DFT results

r2SCAN+rVV10 run on a free-standing (011) film of 7 cation layers cut from non-polar orthorhombic (Pbcn) ZrO2, indexed on a 5.0 × 5.6 × 5.2 Å cell, bare (remark: the same calculation in HSE06 missed its lab check; the Pbcn crystal isn't quite a minimum; it may have no barrier to the lower form; only metastable; the k-mesh can miss a band edge) finished: depth of the bulk valence band maximum below the average of the two surface vacuum levels = 6.45 eV
one-shot HSE06 on r2SCAN+rVV10 orbitals and geometries run on a free-standing (101) film of 8 cation layers cut from tetragonal (P42/nmc) HfO2, indexed on a 3.6 × 3.6 × 5.2 Å cell, with 4 H2O taken up on each face per 45 Å² cell (remark: not checked against measurements; it may have no barrier to the lower form; sensitive to the arrangement of H; only metastable; the k-mesh can miss a band edge) finished: mean IE of the two faces = 6.44 eV, electron affinity E_vac − E_C (avg. of both sides) = 0.97 eV, calculated band-gap energy (counting any surface states) = 5.5 eV
one-shot HSE06 on r2SCAN+rVV10 orbitals and geometries run on a free-standing (110) film of 6 cation layers cut from rutile (P42/mnm) TiO2, 2×1 cell, bare, doped with 1 Ba for Ti and 1 O vacancy per 38 Å² cell, dopants in the middle layers (remark: not checked against measurements; the k-mesh can miss a band edge) finished: depth of the valence band maximum below the higher of the two surface vacuum levels = 8.46 eV, E_vac − E_VBM at the surface with the lower E_vac = 7.80 eV
one-shot HSE06 on r2SCAN+rVV10 orbitals and geometries run on free-standing (101̄0) film of 4 cation layers cut from hexagonal (P-3m1) La₂O₃, 2 H₂O adsorbed per side per 48 Å², (2×1) surface unit cell, indices of the 3.9 × 3.9 × 6.1 Å bulk cell (remark: this method missed its lab check; sensitive to the arrangement of H; the k-mesh can miss a band edge) finished: ionization energy from the bulk VBM at the surface with the higher vacuum level = 6.29 eV, ionisation energy from the bulk band edge (face with the lower vacuum level) = 6.07 eV